Calculations on ScGaSb2SeTe5 [Pm, monoclinic] with GGA-PBE yield a volume of 34.3 A^3/atom.
Calculations on a neutral Se vacancy (site 2 of 4) in TiPtSe4 [P-3m1] (36-atom cell) with PBE+D3(BJ) yield an average outward displacement of the defect's nearest neighbors of -0.038 Å and a largest displacement magnitude among host-lattice atoms of 0.064 Å.
Calculations on the (1 1 0) facet of Pt2CoFe [Pmmm, orthorhombic] (4.3 Å film) with BLYP yield a density of states within about 0.2 eV of the Fermi energy of 1.060 states/eV per atom, a spin polarization near the Fermi level of -55.92 % and a largest on-site spin moment of 3.124 μ_B.
Calculations on Zr4Sr3BaO12 [Im-3m, cubic] with GGA-PBE yield a density of 5.417 g/cm^3, a ⟨d_NN⟩ of 2.265 Å, an a-axis lattice constant of 8.372 Å, an average distance d_avg from Ba to the 12 nearest atoms of 2.976 Å and an average distance d_avg from Sr to the 12 nearest atoms of 2.954 Å.
With LDA, we obtain for a slab model of the (001) surface of ZrC (about 9 Å thick) a workfunction of 4.26 eV.
With HSE06@PBE, we obtain for the (001) surface of SnGeO4 [P21/c] (7.5 Å film) a VBM depth below vacuum of 8.74 eV.
With GGA-PBEsol, we obtain for A15 PtMo3 a Poisson's ratio (Voigt–Reuss–Hill average) of 0.352, a polycrystalline P-wave velocity of 5.651 km/s, a transverse wave speed c_T in a polycrystalline solid of 2.702 km/s and an elastic Debye temperature θ_D of 365.0 K.
With GGA-PBE, we obtain for the (1 1 0) facet of alpha-Fe (5.9 Å film) (remark: doubtful: it includes the strain energy of another functional's geometry) a specific surface energy of 2.54 J m-2. Experimentally, Fe (δ, Im-3m) has a mean surface energy of 2.08 J/m² (polycrystal).
With GGA-PBE, we obtain for the (11-20) facet of ZnBeO2 [P3m1, trigonal] (4.5 Å film) a ⟨d_NN⟩ of 1.668 Å, a film thickness t from the outermost nuclear positions of 3.224 Å and a minimum interatomic distance of 1.537 Å.
With LDA, we obtain for a two-dimensional crystal of CaH2O2 [P-3m1, trigonal] (2 layers) a VBM depth below vacuum of 5.10 eV.
Calculations on Al2Co3GeO8 [Imm2, orthorhombic] with HSE03 yield a largest on-site spin moment of 2.504 μ_B.
With RPBE, we obtain for the (100) surface of V2RuCoSi2 [Pmn21] (7.4 Å film) a workfunction of 4.31 eV.